Relaxed structures from a DFT study of the gas-phase protolysis MoBr4 + (CH3)2NNH2 → Mo(CH3N(CH3)NH)Br3 + HBr

They can include metastable forms and fragments. Learned potentials proposed many of the starting structures.

A free molecule (3 Br, 2 C, 7 H, 1 Mo and 2 N atoms, triplet), relaxed in ωB97X-D3(BJ):
15
pbc="F F F"
Mo 1.097 -1.114 -1.014
Br 2.852 -1.219 0.632
Br 1.414 -3.252 -2.109
Br 1.535 0.479 -2.762
C -0.905 1.389 -0.433
H -1.914 1.509 -0.002
H -0.976 1.271 -1.519
H -0.296 2.275 -0.207
N -0.246 0.207 0.135
C -0.162 0.249 1.598
H 0.434 1.123 1.894
H 0.34 -0.654 1.964
H -1.173 0.328 2.037
N -0.71 -1.006 -0.407
H -1.29 -1.585 0.193

A free molecule (3 Br, 2 C, 7 H, 1 Mo and 2 N atoms, singlet), relaxed in ωB97X-D3(BJ):
15
pbc="F F F"
Mo -0.862 -1.495 0.621
Br -0.441 -3.844 1.035
Br -1.966 -0.464 2.487
Br -2.415 -1.615 -1.214
C 0.25 0.599 -1.458
H 0.071 -0.305 -2.053
H -0.547 1.321 -1.678
H 1.23 1.038 -1.714
N 0.205 0.265 -0.03
C 0.44 1.428 0.835
H 0.451 1.099 1.879
H -0.38 2.146 0.692
H 1.404 1.9 0.58
N 0.943 -0.873 0.354
H 1.616 -1.198 -0.335

The reactants' complex (4 Br, 2 C, 8 H, 1 Mo and 2 N atoms, triplet), relaxed in ωB97X-D3(BJ):
17
pbc="F F F"
Mo -1.211 1.325 -0.261
Br -2.976 2.649 0.68
Br -0.578 1.748 -2.536
Br 0.424 2.973 0.712
Br -2.937 -0.409 -0.85
C 1.74 -0.011 0.146
H 1.88 0.958 0.635
H 2.175 0.045 -0.86
H 2.213 -0.827 0.717
N 0.301 -0.289 -0.026
C 0.124 -1.637 -0.6
H 0.681 -2.375 0.001
H -0.94 -1.883 -0.659
H 0.527 -1.603 -1.62
N -0.469 -0.073 1.169
H 0.092 0.281 1.939
H -1.047 -0.873 1.413
